{"formula": "ThRu2Si2", "sg": "I4/mmm", "case": "(103) surface", "xc": "r²SCAN+rVV10", "surface energy [J/m²]": 2.1}
{"formula": "Ca₄Al₂Si₂O₁₁", "sg": "No. 9", "case": "(100) surface", "xc": "r2SCAN", "surface energy [J/m²]": 1.3}
{"formula": "TmPd₂Si", "sg": "No. 62", "case": "(111) surface", "xc": "r2SCAN", "surface energy [J/m²]": 1.6}
{"formula": "V₃Fe₃C", "sg": "No. 227", "case": "(111) surface", "xc": "r2SCAN", "surface energy [J/m²]": 2.4}
{"formula": "Ta₁₂MoO₃₃", "sg": "No. 5", "case": "(201̄) surface", "xc": "r²SCAN+rVV10", "remark": "may be polar", "surface energy [J/m²]": 1.4}
{"formula": "Ba₄ZrO₆", "sg": "No. 167", "case": "(123̄2) surface", "xc": "r2SCAN", "surface energy [J/m²]": 0.8}
{"formula": "Nd₂Zn₁₅Ge₂", "sg": "No. 166", "case": "(011̄1) surface", "xc": "r2SCAN", "surface energy [J/m²]": 1.0}
{"formula": "La₂Pt₄Al₃", "sg": "No. 64", "case": "(010) surface", "xc": "r2SCAN", "surface energy [J/m²]": 1.2}
{"formula": "ilmenite CdTiO3", "sg": "R-3", "case": "(10-17) surface", "xc": "r2SCAN", "surface energy [J/m²]": 0.9}
{"formula": "YMg₄Pd", "sg": "No. 51", "case": "(010) surface", "xc": "r2SCAN", "surface energy [J/m²]": 1.0}
{"formula": "Y₂Au₂In", "sg": "No. 127", "case": "(100) surface", "xc": "r2SCAN", "surface energy [J/m²]": 1.2}
{"formula": "GaSn₂Bi", "sg": "No. 122", "case": "(100) surface", "xc": "r²SCAN+rVV10", "surface energy [J/m²]": 0.7}
{"formula": "TlGaCl₄", "sg": "No. 62", "case": "(110) surface", "xc": "r2SCAN", "remark": "perhaps lowered by a distortion", "surface energy [J/m²]": 0.1}
{"formula": "DyAl₂Ge₂", "sg": "No. 164", "case": "(101̄3) surface", "xc": "r2SCAN", "surface energy [J/m²]": 0.8}
{"formula": "half-Heusler ScAuSn", "sg": "No. 216", "case": "(110) surface", "xc": "r2SCAN", "surface energy [J/m²]": 1.4}
{"formula": "CaGe₄O₉", "sg": "No. 5", "case": "(201̄) surface", "xc": "r2SCAN", "surface energy [J/m²]": 1.3}
{"formula": "BaCaTe4", "sg": "P4/nbm", "case": "(102) surface", "xc": "r2SCAN", "surface energy [J/m²]": 0.4}
{"formula": "D023-ZrGa₃", "case": "(112) surface", "xc": "LDA", "surface energy [J/m²]": 1.5}
{"formula": "ordered Ta₀.₅Nb₀.₅", "sg": "No. 65", "case": "(001) surface", "xc": "r2SCAN", "surface energy [J/m²]": 2.4}
{"formula": "CuInGeSe₄", "sg": "No. 82", "case": "(001) surface", "xc": "r2SCAN", "surface energy [J/m²]": 0.5}
{"formula": "defect chalcopyrite ZnIn₂Se₄", "case": "(103) surface", "xc": "r²SCAN+rVV10", "surface energy [J/m²]": 0.7}
{"formula": "Sc₂ZnN", "sg": "No. 63", "case": "(001) surface", "xc": "r2SCAN", "surface energy [J/m²]": 1.5}
{"formula": "orthorhombic perovskite TbFeO₃", "case": "(121) surface", "xc": "r²SCAN+U", "surface energy [J/m²]": 1.4}
{"formula": "orthorhombic SmAlO₃", "case": "(121) surface", "xc": "r2SCAN", "surface energy [J/m²]": 1.6}
{"formula": "HoPt4", "sg": "Imma", "case": "(105) surface", "xc": "r2SCAN", "surface energy [J/m²]": 1.7}
{"formula": "KNaLaNbO₅", "sg": "No. 129", "case": "(111) surface", "xc": "r2SCAN", "surface energy [J/m²]": 0.7}
{"formula": "Nb5W3", "sg": "P4/mmm", "case": "(110) surface", "xc": "r2SCAN", "surface energy [J/m²]": 2.7}
{"formula": "AgGaTeSe", "sg": "No. 9", "case": "(111̄) surface", "xc": "r2SCAN", "surface energy [J/m²]": 0.3}
{"formula": "Li4CoTeO6", "sg": "C2", "case": "(11-1) surface", "xc": "r2SCAN", "remark": "may be polar", "surface energy [J/m²]": 0.9}
{"formula": "ScRuGe", "sg": "P-62m", "case": "(20-21) surface", "xc": "r2SCAN", "surface energy [J/m²]": 1.9}
{"formula": "SrAuGa", "sg": "No. 198", "case": "(100) surface", "xc": "r2SCAN", "surface energy [J/m²]": 0.8}
{"formula": "BaCa₂P₂", "sg": "No. 164", "case": "(202̄1) surface", "xc": "r²SCAN+rVV10", "surface energy [J/m²]": 0.8}